transition-state theory on HSE06-D3(BJ)//r²SCAN+rVV10 predicts that the reaction [C4H11N]* + MoO2Cl2 → [C4H11N]·MoO2Cl2 at a full inhibitor layer of butylamine (bound by BuNH2 → C4H11N*; 1.7 per nm²) on amorphous Si₃N₄ with 4.3 NH₂ and 4.3 NH per 100 Å² of surface (1.16 nm² cell, gas at 10 Pa) (remark: not checked against measurements; its edge-sharing tetrahedra may be unusually reactive; one patch of a glass that a learned potential made; the slab has a lower form; with estimated vibrations) has a k_B T² d ln k_des/dT for the gaseous product at 400 °C of 1.28 eV and a log10 of the rate coefficient for desorption of the gaseous product in s⁻¹ at 400 °C of 9.0. transition-state theory on r²SCAN+rVV10 predicts that the reaction C6H4N3* + H2O → benzotriazole + OH* at a full inhibitor layer of benzotriazole (bound by benzotriazole + OH* → C6H4N3* + H2O; 2.1 per nm²) on amorphous SiO₂ with 4.1 OH/nm² (1.45 nm² cell, gas at 10 Pa) (remark: this method missed its lab check on layers' densities and losses; one patch of a glass that a learned potential made; the slab has a lower form) has a k_B T² d ln k_des/dT for the gaseous product at 250 °C of 0.66 eV, a log10 of the pre-exponential factor for product desorption in s⁻¹ at 250 °C of 16.9 and a log10 of the rate coefficient for desorption of the gaseous product in s⁻¹ at 250 °C of 10.5. transition-state theory on rev-vdW-DF2//r²SCAN+rVV10 gives the reaction O-H* + MoO2Br2 → O-MoO2Br* + HBr on amorphous Al₂O₃ with 7.2 OH/nm² (1.11 nm² cell, gas at 10 Pa) (remark: not checked against measurements; one patch of a glass that a learned potential made; other bonds change too; the slab has a lower form) a k_B T² d ln k_des/dT for the gaseous product at 250 °C of 0.37 eV and a log10 of the rate coefficient for desorption of the gaseous product in s⁻¹ at 250 °C of 11.4. transition-state theory on rev-vdW-DF2//r²SCAN+rVV10 predicts that the reaction O-[C6H11]* + Ru(EtCp)2 → O-Ru(EtCp)* + [C6H11]EtCp (Ru(EtCp)2 = bis(ethylcyclopentadienyl)ruthenium) at a full inhibitor layer of 3-hexyne (bound by hexyne + H* → C6H11*; 2.7 per nm²) on amorphous TiO₂ with 4.1 OH/nm² (1.46 nm² cell, gas at 10 Pa) (remark: not checked against measurements; one patch of a glass that a learned potential made; the separated products may be too high; with estimated vibrations) has a k_B T² d ln k_des/dT for the gaseous product at 250 °C of 0.91 eV and a log10 of the rate coefficient for desorption of the gaseous product in s⁻¹ at 250 °C of 8.1. transition-state theory on rev-vdW-DF2//r²SCAN+rVV10 predicts that the reaction O-H* + EtI → O-C2H5* + HI (EtI = iodoethane) on amorphous HfO₂ with 6.7 OH/nm² (1.19 nm² cell, gas at 10 Pa) (remark: not checked against measurements; one patch of a glass that a learned potential made) has a k_B T² d ln k_des/dT for the gaseous product at 250 °C of 0.33 eV and a log10 of the rate coefficient for desorption of the gaseous product in s⁻¹ at 250 °C of 11.9.